dimolybdenum boride (P6_3/mmc, #194) by DFT (r2SCAN) -> energy of formation 0.19 eV per atom [experiment: Mo2B (tetragonal, I4/mcm): formation enthalpy -106.8 kJ/mol]
pyrochlore Lu2V2O7 by r2SCANh -> theoretical band gap 1.25 eV
Fe2Pd7 (Fmmm, #69) by DFT (r2SCAN) -> energy of formation -0.16 eV per atom
AgHg2GaSe4(101) surface (I-4, #82) by DFT (r2SCAN) -> surface energy 0.30 J/m²
Ba4Sr2Hf4Nb4O19(001) surface (I4/mmm, #139) by DFT (r2SCAN) -> surface energy 0.57 J/m²
CoNi2Si3(110) surface (Cmmm, #65) by DFT (r2SCAN) -> surface energy 1.87 J/m²
NaCo12Ni8InGaB6 (F-43m, #216) by DFT (r2SCAN) -> volume 10.1 Å³ per atom
Ti5Ru2O2 (I4/mmm, #139) by DFT (r2SCAN) -> largest atomic moment 0.58 μB, magnetisation 0.00 T, size of the spin polarisation at Fermi level 0.00 %, lead of parallel spins over the best other order -20.1 meV per magnetic atom
tin monosulfide (P2_13, #198) by r2SCAN+rVV10, harmonic -> lowest optical phonon at Γ (negative if imaginary) by r2SCAN 53 cm⁻¹, highest phonon at Γ without the LO shift by r2SCAN 254 cm⁻¹, lowest phonon among the waves that double the cell (negative if imaginary) by r2SCAN 27 cm⁻¹, most imaginary phonon (negative, or 0 if there is none) by r2SCAN 0 cm⁻¹, top of the phonon spectrum by r2SCAN 295 cm⁻¹, mean phonon frequency by r2SCAN 152 cm⁻¹
Eu3GaO (Pm-3m, #221) by DFT (r2SCAN) -> volume 24.2 Å³ per atom
CuAlSi2P4 (I-4, #82) by HSE06+D3 -> theoretical band gap 1.61 eV
Ca3ZnC(111) surface (Pm-3m, #221) by DFT (r2SCAN) -> work function 3.04 eV